monoclinic Li₂MgS₆Y₃ (space group C2/m) by DFT (r2SCAN) => mean bond length between the Mg site and its 6 nearest neighbours 2.645 Å